Computed values

According to harmonic transition-state theory on RPBE//rev-vdW-DF2, the OH(a) → H(a) + O(a) dissociation step on the Cu(111) facet has a log10 of the rate constant of the forward reaction in s⁻¹ at 200 °C of -2.4, a log10 of the rate constant of the forward reaction in s⁻¹ at 300 °C of 0.3, a log10 of the rate constant of the forward reaction in s⁻¹ at 400 °C of 2.2 and a base-10 logarithm of the per-site reverse rate constant in s⁻¹ at 300 °C and unit coverages of 4.9.

At the ωB97M-V//ωB97X-D3(BJ) level, gaseous Ru(OH) (name: hydroxoruthenium) (remark: not checked against measurements; unsure, as CCSD(T) disagrees; a ground state's spin is unsure; not a one-electron transition, so may not be a spectrum's first strong band) shows an anion vertical electron detachment energy (VEDE) of 0.89 eV.

At the r2SCAN on HSE06 geometries level, the N interstitial in zinc-blende SiC (3C polytype, charge +2, spin 1/2, about C2v symmetry, nucleus: C with 4 Si at 1.83 to 1.90 Å, 2.72 Å from the atom with the most spin, mean of 4 alike) shows a local spin population from Voronoi analysis of 0.019 electrons.

At the transition-state theory on r2SCAN+rVV10 level, pivalic acid adsorbed on OH-terminated amorphous Al₂O₃ (7.2 OH nm⁻²) (1.11 nm² periodic slab model) (remark: not checked against measurements; includes a surface proton's move; one patch of a glass that a learned potential made; the slab has a lower form) shows an Arrhenius desorption activation energy of the intact molecule at 250 °C of 1.55 eV, a log10(ν_des / s⁻¹) for desorption of the intact molecule at 250 °C of 18.6, a lg(k_des/s⁻¹), molecular desorption, T = 150 °C of 0.1, a lg(k_des/s⁻¹), molecular desorption, T = 250 °C of 3.6, a lg(k_des/s⁻¹), molecular desorption, T = 350 °C of 6.0 and a lg(k_des/s⁻¹), molecular desorption, T = 450 °C of 7.7.

At the r2SCAN+rVV10 level, single Ni adatom on a free-standing pristine 1H-WS₂ monolayer (remark: not checked against measurements) shows an Eb for penetration through the sheet, from the landing site of 3.83 eV.

According to LAK on r2SCAN geometries, an O atom (bonded to 1 In and 2 Ga at 1.88 to 2.11 Å) in In-Ga-Zn oxide (amorphous, 2:2:1 metal atomic ratio) (quenched sample no. 7, free of defects) (remark: such values missed their lab check; a learned potential made the glass) has a ¹⁷O quadrupole coupling constant (C_Q) of 4.28 MHz.

According to DD-PBE0 on HSE06 geometries, Zn on the Ga site in monoclinic ZnGaInO₄ (P2/m) (Ga and Zn ordered in rows, charge +1, spin 1, about Cs symmetry, nucleus: O with 2 Ga at 1.91 to 2.15 Å and 2 Zn at 1.97 to 2.01 Å, 2.61 Å from the atom with the most spin, mean of 2 alike) has a ¹⁷O hyperfine coupling (Axx + Ayy + Azz)/3 of -7.18 MHz, a ¹⁷O anisotropic HFCC A_aniso (A∥ = A_iso + 2A_aniso) of -7.24 MHz and a local spin population from Voronoi analysis of 0.082 electrons.

According to rev-vdW-DF2, the reaction Ti(CH3)2(Cp)* → Ti(CH3)2* + (Cp)* on Si-terminated C54-TiSi2(111) (remark: this method puts whole depositions too far uphill; the surface itself rearranges) has a reaction energy at infinite separation of the adsorbed species of 0.45 eV.

At the r²SCAN level, a free-standing 0.78 nm thick (110) film of Mo3Si (Pm-3n) (9 atomic layers, both faces Si-terminated) shows a g(EF), electronic density of states per atom at the Fermi level of 0.559 states/(eV atom).

According to HSE06 on r2SCAN geometries, an H atom (neighbours In at 1.92 Å (which has 5 O), In at 2.28 Å (5 O), In at 2.34 Å (5 O); nearest O at 2.63 and 2.74 Å) at an O vacancy holding one H (charge +1; as H on metal; the missing O was bonded to 3 In and 1 Zn; nearest metals In at 2.1 Å, In at 2.3 Å, Zn at 2.3 Å, In at 2.4 Å and Zn at 3.2 Å) in amorphous In-Ga-Zn oxide (In:Ga:Zn = 4:2:3) (remark: such values missed their lab check, which had only other elements; a learned potential made the glass) has a nuclear quadrupole coupling constant C_Q of ²H of 0.026 MHz and an asymmetry parameter η of the electric field gradient tensor of 0.21.

At the ωB97M-V//ωB97X-D3(BJ) level, gaseous Ir(CO)(NH3)⁺ (cation of: ammine(carbonyl)iridium) shows a lowest-energy spin multiplicity of 3.

According to ωB97X-D3(BJ), gaseous MoCl(NCMe)⁺ (quintet, cation of: (acetonitrile)chloromolybdenum) has a Hirshfeld partial charge on molybdenum of 0.79 e, a Hirshfeld partial charge on chlorine of -0.14 e, a Hirshfeld charge on the acetonitrile ligand of 0.36 e, a Hirshfeld spin population on the Mo atom of 3.67, a Hirshfeld spin population on the Cl atom of 0.17 and a Hirshfeld spin population on the acetonitrile ligand of 0.15.